Relaxed structures from a DFT study of the etch step (*O)SiF3 + CH3F(g) → *OCH3 + SiF4(g) (CH3F breaking the last Si-O back bond; once the site has reacted with 1 HF) on α-quartz SiO2(0001) with 9.7 geminal silanols per nm²

They can include metastable forms, forms that only their symmetry keeps from distorting, and reference structures, such as a clean host or a free molecule. Many lattices were held, and may come from another functional. Learned potentials proposed many of the starting structures, and made any amorphous part.

A slab (1 C, 30 H, 82 O and 34 Si atoms), relaxed in r2SCAN+rVV10 with the first 56 atoms held:
147
Lattice="12.8783 0 0 -6.4392 11.153 0 0 0 22.5" pbc="T T F"
O 4.898 0.035 6
H 0.004 0.703 6.009
O 0.299 1.628 6
H 8.283 2.296 6.009
O 8.578 3.221 6
H 3.683 3.89 6.009
O 3.978 4.815 6
H -0.916 5.483 6.009
O -0.621 6.408 6
H 7.363 7.076 6.009
O 7.658 8.001 6
H 2.764 8.669 6.009
O 3.058 9.595 6
H -1.836 10.263 6.009
H 6.634 0.006 6.192
H 2.035 1.599 6.192
H 10.314 3.192 6.192
H 5.714 4.786 6.192
H 1.115 6.379 6.192
H -3.484 7.972 6.192
H 4.794 9.565 6.192
O 7.541 0.274 6.441
O 2.942 1.867 6.441
O -1.658 3.46 6.441
O 6.621 5.053 6.441
O 2.022 6.647 6.441
O -2.578 8.24 6.441
O 5.701 9.833 6.441
Si 4.106 0.968 7.098
Si -0.493 2.562 7.098
Si 7.786 4.155 7.098
Si 3.187 5.748 7.098
Si -1.413 7.341 7.098
Si 6.866 8.935 7.098
Si 2.267 10.528 7.098
O 9.677 0.513 7.697
O 5.077 2.107 7.697
O 0.478 3.7 7.697
O 8.757 5.293 7.697
O 4.157 6.887 7.697
O -0.442 8.48 7.697
O -5.042 10.073 7.697
O -0.869 1.538 8.291
O 7.41 3.131 8.291
O 2.81 4.724 8.291
O -1.789 6.317 8.291
O 6.49 7.911 8.291
O 1.891 9.504 8.291
O -2.709 11.097 8.291
Si 10.744 0.739 8.89
Si 6.144 2.333 8.89
Si 1.545 3.926 8.89
Si -3.054 5.519 8.89
Si 5.225 7.113 8.89
Si 0.625 8.706 8.89
Si -3.974 10.299 8.89
O 6.638 0.912 9.467
O 10.297 4.1 9.49
O 5.688 5.686 9.478
O 1.09 7.29 9.496
O -3.512 8.874 9.471
O 4.795 10.466 9.451
O 2.05 2.536 9.554
O 10.056 1.569 10.092
O 5.472 3.157 10.109
O 0.843 4.766 10.079
O 9.139 6.359 10.095
O 4.522 7.941 10.083
O -0.053 9.545 10.092
O -4.643 11.149 10.086
Si 1.75 1.468 10.741
Si 10.014 3.065 10.7
Si 5.42 4.661 10.696
Si 0.803 6.25 10.699
Si -3.793 7.857 10.695
Si 4.479 9.445 10.662
Si -0.085 11.041 10.68
O 4.892 0.115 11.326
O 3.009 9.706 11.276
O 0.282 1.698 11.367
O 8.555 3.286 11.359
O 3.964 4.853 11.375
O -0.654 6.448 11.374
O 7.647 8.088 11.389
O 7.452 0.137 11.841
O -1.736 3.287 11.833
O 6.559 4.917 11.812
O 1.945 6.474 11.826
O -2.632 8.125 11.795
O 5.572 9.672 11.816
O 2.855 1.621 11.934
Si 2.355 10.62 12.438
Si 4.182 0.922 12.52
Si -0.435 2.606 12.496
Si 7.859 4.232 12.474
Si 3.255 5.801 12.478
Si -1.35 7.417 12.468
Si 6.904 9.051 12.476
O -0.237 8.493 12.934
O -5.036 10.282 12.907
O 9.833 0.58 12.951
O 0.619 3.73 12.986
O 8.931 5.315 12.989
O 4.316 6.896 12.986
H -4.096 10.126 13.083
O 5.161 2.021 13.173
O 1.963 9.723 13.724
O -2.564 10.944 13.69
O -0.858 1.758 13.804
O 7.374 3.382 13.761
O 2.793 4.963 13.792
O -1.838 6.658 13.802
O 6.467 8.197 13.775
Si 0.661 8.903 14.22
Si 10.726 0.901 14.279
Si 1.463 4.189 14.283
Si -3.042 5.681 14.295
Si 5.24 7.281 14.271
Si 6.165 2.501 14.354
H -1.125 10.094 14.595
H 2.242 0.445 14.808
O -2.18 4.44 14.896
C 3.263 0.1 14.964
O 6.005 6.04 14.972
O 6.94 1.324 15.146
H 10.293 3.572 15.126
O 1.307 7.708 15.086
O -0.309 9.904 15.095
O 4.867 10.788 15.056
H 6.623 0.399 15.241
O 9.844 1.91 15.227
O 2.105 2.964 15.155
H -0.45 4.931 15.157
O 0.512 5.138 15.206
H 5.603 5.18 15.204
H 0.878 6.835 15.223
H 4.493 9.893 15.157
H 8.892 1.715 15.3
H 4.303 3.324 15.31
O 5.263 3.448 15.346
H 7.947 6.351 15.291
H 3.331 7.933 15.27
O 4.284 8.134 15.289
O 8.912 6.406 15.397
H 3.844 0.859 15.495
H -3.188 10.331 15.547
H 1.509 2.494 15.747

A slab (1 C, 30 H, 82 O and 34 Si atoms), relaxed in r2SCAN+rVV10 with the first 56 atoms held:
147
Lattice="12.8783 0 0 -6.4392 11.153 0 0 0 22.5" pbc="T T F"
O 4.898 0.035 6
H 0.004 0.703 6.009
O 0.299 1.628 6
H 8.283 2.296 6.009
O 8.578 3.221 6
H 3.683 3.89 6.009
O 3.978 4.815 6
H -0.916 5.483 6.009
O -0.621 6.408 6
H 7.363 7.076 6.009
O 7.658 8.001 6
H 2.764 8.669 6.009
O 3.058 9.595 6
H -1.836 10.263 6.009
H 6.634 0.006 6.192
H 2.035 1.599 6.192
H 10.314 3.192 6.192
H 5.714 4.786 6.192
H 1.115 6.379 6.192
H -3.484 7.972 6.192
H 4.794 9.565 6.192
O 7.541 0.274 6.441
O 2.942 1.867 6.441
O -1.658 3.46 6.441
O 6.621 5.053 6.441
O 2.022 6.647 6.441
O -2.578 8.24 6.441
O 5.701 9.833 6.441
Si 4.106 0.968 7.098
Si -0.493 2.562 7.098
Si 7.786 4.155 7.098
Si 3.187 5.748 7.098
Si -1.413 7.341 7.098
Si 6.866 8.935 7.098
Si 2.267 10.528 7.098
O 9.677 0.513 7.697
O 5.077 2.107 7.697
O 0.478 3.7 7.697
O 8.757 5.293 7.697
O 4.157 6.887 7.697
O -0.442 8.48 7.697
O -5.042 10.073 7.697
O -0.869 1.538 8.291
O 7.41 3.131 8.291
O 2.81 4.724 8.291
O -1.789 6.317 8.291
O 6.49 7.911 8.291
O 1.891 9.504 8.291
O -2.709 11.097 8.291
Si 10.744 0.739 8.89
Si 6.144 2.333 8.89
Si 1.545 3.926 8.89
Si -3.054 5.519 8.89
Si 5.225 7.113 8.89
Si 0.625 8.706 8.89
Si -3.974 10.299 8.89
O 6.659 0.914 9.458
O 2.035 2.528 9.537
O 10.296 4.101 9.491
O 5.697 5.69 9.483
O 1.096 7.295 9.505
O -3.497 8.879 9.474
O 4.798 10.47 9.463
O 10.046 1.568 10.087
O 5.477 3.155 10.109
O 0.844 4.775 10.081
O 9.143 6.365 10.098
O 4.511 7.938 10.078
O -0.06 9.544 10.09
O -4.657 11.14 10.083
Si 1.723 1.463 10.723
Si 9.998 3.061 10.694
Si 5.423 4.658 10.694
Si 0.814 6.257 10.712
Si -3.784 7.865 10.701
Si 4.463 9.44 10.662
Si -0.102 11.046 10.665
O 4.859 0.155 11.251
O 0.242 1.683 11.325
O 8.534 3.283 11.341
O 2.981 9.703 11.251
O 3.958 4.842 11.354
O -0.622 6.492 11.418
O 7.656 8.122 11.387
O -1.764 3.276 11.84
O 6.547 4.908 11.829
O 1.958 6.466 11.841
O -2.632 8.122 11.811
O 5.532 9.639 11.842
O 7.414 0.119 11.854
O 2.823 1.636 11.909
Si 2.325 10.598 12.425
Si 4.146 0.912 12.48
Si -0.459 2.577 12.473
Si 7.845 4.206 12.479
Si 3.263 5.769 12.48
Si -1.358 7.434 12.513
Si 6.893 9.056 12.487
O 9.805 0.555 12.947
O -5.109 10.318 12.942
O 0.608 3.693 12.954
O 8.921 5.274 13.016
O 4.331 6.849 13.001
O -0.294 8.53 13.057
H -4.149 10.238 13.09
O 5.124 2.001 13.153
O -2.618 10.898 13.577
O 7.365 3.321 13.745
O 1.962 9.679 13.707
O -0.867 1.719 13.781
O 2.809 4.896 13.775
O -1.848 6.624 13.817
O 6.49 8.156 13.77
Si 1.496 4.081 14.241
Si 10.718 0.861 14.262
Si 6.15 2.439 14.324
Si -3.029 5.624 14.309
Si 5.273 7.233 14.27
Si 0.733 8.802 14.27
O -2.141 4.384 14.88
O 2.151 2.808 15.03
O 6.037 5.986 14.965
O 1.422 7.531 14.991
O 4.858 10.745 15.036
C -2.945 11.052 14.96
H 2.416 0.042 15.07
O 6.925 1.228 15.071
H 10.328 3.521 15.119
H 0.993 6.65 15.119
H 4.496 9.844 15.129
H 6.577 0.328 15.223
O 9.845 1.865 15.227
H -0.394 4.825 15.166
O 0.573 5.011 15.217
H 5.628 5.129 15.196
H 8.89 1.68 15.273
H 4.316 3.244 15.318
H 7.969 6.281 15.321
H 3.372 7.845 15.266
O 4.317 8.077 15.299
H 4.021 0.749 15.405
H 1.544 2.172 15.421
O 5.277 3.373 15.356
O 8.932 6.301 15.449
O -0.063 9.71 15.398
H -2.645 10.137 15.47
H 0.035 9.404 16.304

A slab (1 C, 30 H, 82 O and 34 Si atoms), relaxed in r2SCAN+rVV10 with the first 56 atoms held:
147
Lattice="12.8783 0 0 -6.4392 11.153 0 0 0 22.5" pbc="T T F"
O 4.898 0.035 6
H 0.004 0.703 6.009
O 0.299 1.628 6
H 8.283 2.296 6.009
O 8.578 3.221 6
H 3.683 3.89 6.009
O 3.978 4.815 6
H -0.916 5.483 6.009
O -0.621 6.408 6
H 7.363 7.076 6.009
O 7.658 8.001 6
H 2.764 8.669 6.009
O 3.058 9.595 6
H -1.836 10.263 6.009
H 6.634 0.006 6.192
H 2.035 1.599 6.192
H 10.314 3.192 6.192
H 5.714 4.786 6.192
H 1.115 6.379 6.192
H -3.484 7.972 6.192
H 4.794 9.565 6.192
O 7.541 0.274 6.441
O 2.942 1.867 6.441
O -1.658 3.46 6.441
O 6.621 5.053 6.441
O 2.022 6.647 6.441
O -2.578 8.24 6.441
O 5.701 9.833 6.441
Si 4.106 0.968 7.098
Si -0.493 2.562 7.098
Si 7.786 4.155 7.098
Si 3.187 5.748 7.098
Si -1.413 7.341 7.098
Si 6.866 8.935 7.098
Si 2.267 10.528 7.098
O 9.677 0.513 7.697
O 5.077 2.107 7.697
O 0.478 3.7 7.697
O 8.757 5.293 7.697
O 4.157 6.887 7.697
O -0.442 8.48 7.697
O -5.042 10.073 7.697
O -0.869 1.538 8.291
O 7.41 3.131 8.291
O 2.81 4.724 8.291
O -1.789 6.317 8.291
O 6.49 7.911 8.291
O 1.891 9.504 8.291
O -2.709 11.097 8.291
Si 10.744 0.739 8.89
Si 6.144 2.333 8.89
Si 1.545 3.926 8.89
Si -3.054 5.519 8.89
Si 5.225 7.113 8.89
Si 0.625 8.706 8.89
Si -3.974 10.299 8.89
O 6.645 0.913 9.464
O 10.299 4.105 9.495
O 5.693 5.691 9.482
O 1.08 7.287 9.501
O -3.49 8.879 9.46
O 4.792 10.467 9.463
O 2.064 2.538 9.554
O 10.055 1.573 10.089
O 5.474 3.159 10.106
O 0.846 4.76 10.082
O 9.131 6.379 10.09
O 4.489 7.931 10.066
O -0.053 9.546 10.089
O -4.645 11.146 10.089
Si 1.763 1.467 10.741
Si 10.008 3.066 10.699
Si 5.421 4.66 10.695
Si 0.807 6.243 10.703
Si -3.759 7.881 10.701
Si 4.437 9.43 10.65
Si -0.099 11.043 10.673
O 2.96 9.706 11.242
O 4.872 0.121 11.295
O 0.285 1.716 11.345
O 8.548 3.288 11.353
O 3.964 4.845 11.372
O -0.641 6.409 11.398
O 7.711 8.207 11.423
O -1.746 3.287 11.839
O 6.558 4.926 11.812
O 1.955 6.47 11.824
O -2.58 8.115 11.777
O 5.499 9.602 11.836
O 7.422 0.137 11.853
O 2.839 1.6 11.96
Si 2.333 10.616 12.422
Si 4.186 0.904 12.523
Si -0.431 2.616 12.477
Si 7.857 4.237 12.469
Si 3.258 5.788 12.478
Si -1.33 7.397 12.482
Si 6.867 9.069 12.504
O 9.828 0.574 12.916
O -0.199 8.452 12.946
O 0.614 3.731 12.997
O 8.934 5.321 12.976
O 4.317 6.877 12.997
O -5.168 10.356 13.005
O 5.176 2.048 13.107
H -5.695 10.909 13.598
O 1.979 9.721 13.721
O -2.453 10.954 13.716
O -0.83 1.714 13.761
O 7.384 3.389 13.759
O 2.795 4.944 13.788
O -1.843 6.648 13.815
O 6.48 8.155 13.78
Si 10.747 0.858 14.23
Si 0.682 8.896 14.23
Si 6.171 2.481 14.312
Si 1.463 4.187 14.292
Si -3.037 5.652 14.29
Si 5.245 7.251 14.28
H -1.099 10.114 14.567
H 2.395 0.656 14.761
O -2.159 4.397 14.849
C 3.257 0.015 14.932
O 4.974 10.719 14.906
O 5.995 6.005 14.987
O 6.963 1.293 15.073
H 10.313 3.546 15.118
O 1.343 7.716 15.112
O -0.299 9.889 15.092
H 4.557 9.858 15.11
H 6.632 0.376 15.202
O 9.877 1.809 15.24
O 2.084 2.96 15.179
H -0.442 4.94 15.154
O 0.52 5.142 15.217
H 5.597 5.138 15.201
H 8.915 1.648 15.263
H 4.31 3.264 15.301
O 5.269 3.4 15.334
H 7.952 6.29 15.306
H 0.908 6.848 15.254
H 3.346 7.93 15.284
O 4.302 8.12 15.299
H -3.514 10.195 15.298
O 8.916 6.312 15.43
H 3.906 0.486 15.68
H 1.527 2.613 15.882

A slab (1 C, 30 H, 82 O and 34 Si atoms), relaxed in r2SCAN+rVV10 with the first 56 atoms held:
147
Lattice="12.8783 0 0 -6.4392 11.153 0 0 0 22.5" pbc="T T F"
O 4.898 0.035 6
H 0.004 0.703 6.009
O 0.299 1.628 6
H 8.283 2.296 6.009
O 8.578 3.222 6
H 3.683 3.89 6.009
O 3.978 4.815 6
H -0.916 5.483 6.009
O -0.621 6.408 6
H 7.363 7.076 6.009
O 7.658 8.001 6
H 2.764 8.669 6.009
O 3.058 9.595 6
H -1.836 10.263 6.009
H 6.634 0.006 6.192
H 2.035 1.599 6.192
H 10.314 3.192 6.192
H 5.714 4.786 6.192
H 1.115 6.379 6.192
H -3.484 7.972 6.192
H 4.794 9.565 6.192
O 7.541 0.274 6.441
O 2.942 1.867 6.441
O -1.658 3.46 6.441
O 6.621 5.054 6.441
O 2.022 6.647 6.441
O -2.578 8.24 6.441
O 5.701 9.833 6.441
Si 4.106 0.968 7.098
Si -0.493 2.562 7.098
Si 7.786 4.155 7.098
Si 3.186 5.748 7.098
Si -1.413 7.342 7.098
Si 6.866 8.935 7.098
Si 2.267 10.528 7.098
O 9.677 0.514 7.697
O 5.077 2.107 7.697
O 0.478 3.7 7.697
O 8.757 5.293 7.697
O 4.157 6.887 7.697
O -0.442 8.48 7.697
O -5.042 10.073 7.697
O -0.869 1.538 8.291
O 7.41 3.131 8.291
O 2.81 4.724 8.291
O -1.789 6.317 8.291
O 6.49 7.911 8.291
O 1.891 9.504 8.291
O -2.709 11.097 8.291
Si 10.744 0.739 8.89
Si 6.144 2.333 8.89
Si 1.545 3.926 8.89
Si -3.054 5.519 8.89
Si 5.224 7.113 8.89
Si 0.625 8.706 8.89
Si -3.974 10.299 8.89
O 6.659 0.915 9.459
O 2.035 2.529 9.539
O 10.296 4.101 9.492
O 5.697 5.69 9.483
O 1.096 7.295 9.506
O -3.498 8.879 9.475
O 4.799 10.469 9.463
O 10.046 1.567 10.088
O 5.477 3.155 10.11
O 0.844 4.776 10.081
O 9.144 6.366 10.098
O 4.511 7.938 10.079
O -0.06 9.544 10.09
O -4.656 11.14 10.084
Si 1.723 1.463 10.724
Si 9.997 3.061 10.694
Si 5.423 4.659 10.694
Si 0.814 6.258 10.713
Si -3.785 7.865 10.702
Si 4.464 9.44 10.662
Si -0.102 11.046 10.666
O 4.859 0.154 11.252
O 0.242 1.681 11.326
O 8.534 3.281 11.341
O 2.982 9.703 11.252
O 3.959 4.842 11.355
O -0.621 6.493 11.421
O 7.656 8.122 11.39
O -1.764 3.276 11.84
O 6.549 4.91 11.827
O 1.96 6.466 11.842
O -2.631 8.123 11.811
O 5.533 9.64 11.842
O 7.414 0.117 11.855
O 2.823 1.637 11.91
Si 2.326 10.596 12.426
Si 4.147 0.911 12.481
Si -0.459 2.577 12.473
Si 7.846 4.206 12.478
Si 3.264 5.769 12.481
Si -1.357 7.436 12.515
Si 6.893 9.057 12.489
O 9.803 0.555 12.949
O -5.108 10.319 12.945
O 0.609 3.693 12.95
O 8.925 5.272 13.014
O 4.331 6.848 13.002
O -0.297 8.533 13.062
H -4.148 10.239 13.092
O 5.126 1.999 13.154
O -2.618 10.897 13.577
O 7.365 3.323 13.745
O 1.965 9.675 13.707
O -0.868 1.721 13.782
O 2.81 4.894 13.775
O -1.848 6.625 13.818
O 6.488 8.159 13.773
Si 1.497 4.079 14.239
Si 10.718 0.862 14.263
Si 6.149 2.441 14.325
Si -3.029 5.624 14.309
Si 5.272 7.233 14.272
Si 0.733 8.804 14.273
O -2.142 4.385 14.884
O 2.148 2.804 15.027
O 6.039 5.988 14.967
O 1.419 7.532 14.996
O 4.86 10.746 15.035
C -2.942 11.049 14.961
H 2.419 0.037 15.073
O 6.923 1.233 15.077
H 10.327 3.522 15.122
H 0.989 6.652 15.121
H 4.496 9.846 15.128
H 6.58 0.328 15.211
O 9.845 1.863 15.231
H -0.395 4.82 15.162
O 0.572 5.009 15.214
H 5.63 5.13 15.195
H 8.89 1.681 15.273
H 4.313 3.249 15.311
H 7.965 6.28 15.316
H 3.369 7.843 15.266
O 4.315 8.075 15.302
H 4.024 0.745 15.406
H 1.538 2.164 15.408
O 5.273 3.377 15.353
O 8.929 6.301 15.445
O -0.062 9.719 15.397
H -2.641 10.134 15.469
H 0.081 9.454 16.31

A slab (1 C, 4 F, 30 H, 82 O and 35 Si atoms), relaxed in r2SCAN+rVV10 with the first 56 atoms held:
152
Lattice="12.8783 0 0 -6.4392 11.153 0 0 0 27.5" pbc="T T F"
O 4.898 0.035 6
H 0.004 0.703 6.009
O 0.299 1.628 6
H 8.283 2.296 6.009
O 8.578 3.221 6
H 3.683 3.89 6.009
O 3.978 4.815 6
H -0.916 5.483 6.009
O -0.621 6.408 6
H 7.363 7.076 6.009
O 7.658 8.001 6
H 2.764 8.669 6.009
O 3.058 9.595 6
H -1.836 10.263 6.009
H 6.634 0.006 6.192
H 2.035 1.599 6.192
H 10.314 3.192 6.192
H 5.714 4.786 6.192
H 1.115 6.379 6.192
H -3.484 7.972 6.192
H 4.794 9.565 6.192
O 7.541 0.274 6.441
O 2.942 1.867 6.441
O -1.658 3.46 6.441
O 6.621 5.053 6.441
O 2.022 6.647 6.441
O -2.578 8.24 6.441
O 5.701 9.833 6.441
Si 4.106 0.968 7.098
Si -0.493 2.562 7.098
Si 7.786 4.155 7.098
Si 3.187 5.748 7.098
Si -1.413 7.341 7.098
Si 6.866 8.935 7.098
Si 2.267 10.528 7.098
O 9.677 0.513 7.697
O 5.077 2.107 7.697
O 0.478 3.7 7.697
O 8.757 5.293 7.697
O 4.157 6.887 7.697
O -0.442 8.48 7.697
O -5.042 10.073 7.697
O -0.869 1.538 8.291
O 7.41 3.131 8.291
O 2.81 4.724 8.291
O -1.789 6.317 8.291
O 6.49 7.911 8.291
O 1.891 9.504 8.291
O -2.709 11.097 8.291
Si 10.744 0.739 8.89
Si 6.144 2.333 8.89
Si 1.545 3.926 8.89
Si -3.054 5.519 8.89
Si 5.225 7.113 8.89
Si 0.625 8.706 8.89
Si -3.974 10.299 8.89
O 6.624 0.911 9.481
O 2.058 2.524 9.509
O 10.295 4.107 9.502
O 5.71 5.694 9.476
O 1.088 7.29 9.506
O -3.485 8.887 9.483
O 4.799 10.467 9.459
O 10.051 1.569 10.087
O 5.482 3.163 10.104
O 0.856 4.764 10.091
O 9.137 6.384 10.094
O 4.503 7.932 10.075
O -0.07 9.536 10.088
O -4.655 11.139 10.087
Si 4.443 9.434 10.649
Si 1.742 1.474 10.699
Si 9.998 3.06 10.7
Si 5.439 4.664 10.69
Si 0.832 6.25 10.719
Si -3.74 7.88 10.722
Si -0.134 11.03 10.682
O 2.96 9.703 11.225
O 4.83 0.097 11.3
O 0.259 1.702 11.291
O 8.535 3.272 11.344
O 3.975 4.846 11.344
O -0.59 6.455 11.454
O 7.737 8.216 11.463
O -1.759 3.272 11.846
O 6.572 4.929 11.812
O 1.988 6.471 11.829
O -2.565 8.099 11.805
O 5.512 9.618 11.834
O 7.388 0.091 11.865
O 2.825 1.652 11.897
Si 2.308 10.579 12.417
Si 4.144 0.943 12.49
Si -0.444 2.577 12.456
Si 7.858 4.216 12.476
Si 3.275 5.757 12.48
Si 6.859 9.062 12.524
Si -1.331 7.388 12.552
O 9.778 0.556 12.919
O 0.618 3.663 12.988
O 8.958 5.27 12.996
O 4.338 6.838 13.01
O -5.201 10.386 13.044
O 5.193 2.026 13.057
O -0.301 8.496 13.128
H -5.804 11.061 13.396
O -0.823 1.597 13.69
O 2.002 9.642 13.697
O -2.644 11.119 13.736
O 7.375 3.359 13.753
O 2.829 4.86 13.752
O -1.835 6.569 13.843
O 6.467 8.151 13.793
Si 10.738 0.796 14.21
Si 6.172 2.428 14.289
Si 1.544 4.029 14.265
Si -2.984 5.521 14.31
Si 5.263 7.203 14.294
Si 0.777 8.786 14.303
F -3.702 8.785 14.457
O -2.058 4.268 14.793
Si -3.461 10.293 14.816
O 4.927 10.63 14.869
O 6.989 1.225 14.993
O 2.214 2.749 15.017
O 6.036 5.955 14.972
O 1.482 7.488 14.958
H 10.413 3.439 15.123
H 1.043 6.624 15.132
H 4.495 9.776 15.071
H 6.677 0.318 15.199
H 8.939 1.622 15.242
H -0.323 4.754 15.219
H 5.625 5.096 15.19
O 9.907 1.744 15.255
H 4.308 3.142 15.313
O 5.264 3.312 15.329
O 0.638 4.959 15.257
H 3.363 7.799 15.305
O 4.31 8.035 15.333
H 8.027 6.155 15.362
O 0.11 9.77 15.426
O 8.974 6.026 15.531
F -4.684 11.019 15.492
H 1.624 2.248 15.604
H -0.761 9.583 15.802
F -2.469 10.162 16.068
F 0.066 1.976 16.58
H 12.324 0.11 17.069
C -0.204 1.009 17.571
H 0.722 0.823 18.116
H 11.909 1.423 18.227

A slab (1 C, 4 F, 30 H, 82 O and 35 Si atoms), relaxed in r2SCAN+rVV10 with the first 56 atoms held:
152
Lattice="12.8783 0 0 -6.4392 11.153 0 0 0 27.5" pbc="T T F"
O 4.898 0.035 6
H 0.004 0.703 6.009
O 0.299 1.628 6
H 8.283 2.296 6.009
O 8.578 3.221 6
H 3.683 3.89 6.009
O 3.978 4.815 6
H -0.916 5.483 6.009
O -0.621 6.408 6
H 7.363 7.076 6.009
O 7.658 8.001 6
H 2.764 8.669 6.009
O 3.058 9.595 6
H -1.836 10.263 6.009
H 6.634 0.006 6.192
H 2.035 1.599 6.192
H 10.314 3.192 6.192
H 5.714 4.786 6.192
H 1.115 6.379 6.192
H -3.484 7.972 6.192
H 4.794 9.565 6.192
O 7.541 0.274 6.441
O 2.942 1.867 6.441
O -1.658 3.46 6.441
O 6.621 5.053 6.441
O 2.022 6.647 6.441
O -2.578 8.24 6.441
O 5.701 9.833 6.441
Si 4.106 0.968 7.098
Si -0.493 2.562 7.098
Si 7.786 4.155 7.098
Si 3.187 5.748 7.098
Si -1.413 7.341 7.098
Si 6.866 8.935 7.098
Si 2.267 10.528 7.098
O 9.677 0.513 7.697
O 5.077 2.107 7.697
O 0.478 3.7 7.697
O 8.757 5.293 7.697
O 4.157 6.887 7.697
O -0.442 8.48 7.697
O -5.042 10.073 7.697
O -0.869 1.538 8.291
O 7.41 3.131 8.291
O 2.81 4.724 8.291
O -1.789 6.317 8.291
O 6.49 7.911 8.291
O 1.891 9.504 8.291
O -2.709 11.097 8.291
Si 10.744 0.739 8.89
Si 6.144 2.333 8.89
Si 1.545 3.926 8.89
Si -3.054 5.519 8.89
Si 5.225 7.113 8.89
Si 0.625 8.706 8.89
Si -3.974 10.299 8.89
O 6.626 0.904 9.449
O 2.068 2.54 9.546
O 10.323 4.114 9.495
O 5.718 5.705 9.485
O 1.074 7.28 9.482
O -3.536 8.883 9.517
O 4.795 10.47 9.484
O 1.786 0.003 10.08
O 10.069 1.58 10.083
O 5.483 3.174 10.099
O 0.864 4.765 10.095
O 9.119 6.372 10.092
O 4.467 7.926 10.057
O -0.069 9.539 10.081
Si 4.371 9.42 10.632
Si 1.796 1.476 10.744
Si 10.043 3.07 10.698
Si 5.462 4.667 10.698
Si 0.825 6.257 10.707
Si -3.748 7.853 10.742
Si -0.145 11.04 10.663
O 2.906 9.7 11.216
O 4.828 0.117 11.273
O 8.583 3.292 11.34
O 0.317 1.697 11.369
O 4.016 4.887 11.385
O -0.601 6.421 11.444
O 7.699 8.134 11.514
O 7.381 0.143 11.829
O -1.701 3.287 11.832
O 6.612 4.943 11.797
O 2.015 6.53 11.775
O -2.578 8.067 11.819
O 5.424 9.53 11.863
O 2.865 1.616 11.953
Si 6.845 9.129 12.428
Si 2.283 10.625 12.401
Si -0.405 2.603 12.497
Si 7.901 4.237 12.461
Si 3.303 5.861 12.45
Si -1.296 7.401 12.542
Si 4.217 0.926 12.55
O 9.798 0.608 12.809
O 4.4 6.974 12.938
O -5.189 10.396 12.919
O 5.282 2.079 12.988
O 0.661 3.683 13.045
O 8.989 5.325 12.958
O -0.201 8.467 13.01
H -5.687 11.149 13.27
O -0.84 1.631 13.732
O 1.981 9.75 13.712
O 7.448 3.405 13.756
O 2.829 5.067 13.779
O -2.533 11.137 13.815
O -1.804 6.605 13.862
O 6.484 8.362 13.984
Si 10.665 0.855 14.161
Si 6.224 2.459 14.262
Si 1.587 4.156 14.29
Si -2.94 5.523 14.269
Si 5.172 7.223 14.332
Si 0.603 9.068 14.312
H -1.763 10.698 14.272
F -3.935 8.527 14.464
O -2.037 4.245 14.715
O 4.773 10.644 14.82
O 6.031 5.981 14.86
O 6.949 1.264 15.035
O 2.385 2.932 15.02
H 10.388 3.435 15.042
H 5.658 5.069 15.024
H 6.579 0.252 15.103
H 4.192 9.925 15.105
O -0.321 10.108 15.058
H 8.828 1.639 15.195
O 9.801 1.797 15.171
O 5.313 3.465 15.209
H -0.305 4.805 15.216
O 1.306 7.846 15.173
Si 7.636 8.887 15.229
H 4.365 3.252 15.257
O 0.646 5.027 15.291
H 0.884 6.979 15.29
H 3.223 7.858 15.291
H 1.911 2.202 15.428
H 8.051 5.871 15.418
O 4.199 7.968 15.377
O 9.008 5.989 15.514
F -5.507 10.386 15.544
H -2.032 8.346 16.085
F 7.128 7.981 16.391
F -3.639 9.358 16.816
C -2.472 8.571 17.052
H -2.793 7.673 17.577
H -1.8 9.189 17.643
